[r²SCAN+rVV10] tetragonal (P42/nmc) HfO2 with Sn on 6.25% of the cation sites and uncompensated vacancies on 3.12% of the O sites, stress-free, one quasi-random Hf30Sn2O62 cell: effective coordination number around Sn = 4.1, mean bond length around Sn = 2.177 Å, effective coordination number around Hf = 6.4, mean bond length around Hf = 2.126 Å, effective coordination number around O = 3.3, mean bond length around O = 2.129 Å
[HSE06 hybrid DFT] β-Si3N4 in P63/m, O on N's site next to a vacancy of N, charge -1, spin 1/2, on the N site with 3 Si at a mean 1.73 Å and the N site with 3 Si at a mean 1.74 Å, about Cs symmetry, nucleus: O with 2 Si at 1.64 to 1.65 Å, part of the defect, 2.77 Å from the atom with the most spin: ¹⁷O Fermi contact term = -23.2 MHz, axial component of the ¹⁷O hyperfine tensor, (A∥ − A_iso)/2 = -2.05 MHz, ¹⁷O C_Q = -5.42 MHz, η_EFG = 0.42, Voronoi atomic spin population ρ = 0.028 electrons, integrated s spin density inside the atomic PAW sphere = 0.002 electrons
[rev-vdW-DF2] W(NtBu)2(NMe2)2 adsorbed on bare Co(0001), molecularly adsorbed at 0.68 per nm²: shortest N(adsorbate)-Co(surface) bond length = 2.05 Å
[PBE0-D3(BJ)/SMD//B3LYP-D4] aqueous cleavage of the Si-O bond of Si((CH2)3NH2)(OH)2-OSiH3 (a cluster model of a low-k film or a silane's monolayer) by water, associative pathway in pure water, 3 extra explicit H2O (remark: this method missed its lab check): G(reactant complex) − G(separated reactants) at 25 °C = 2.6 kJ/mol, activation free energy from the separated reactants to the first transition state (Si–O bond formation) at 25 °C = 68.9 kJ/mol, Gibbs free energy of the first intermediate (adduct) relative to the separated reactants at 25 °C = 65.2 kJ/mol, relative free energy at 25 °C of the adduct formed as the second intermediate, with the sum of the isolated reactants set to zero = 53.1 kJ/mol, ΔG‡ for Si-O bond cleavage via TS3 measured from the separated reactants at 25 °C = 62.8 kJ/mol, relative free energy of the product complex (PC) at 25 °C, with the sum of the isolated reactants set to zero = 9.0 kJ/mol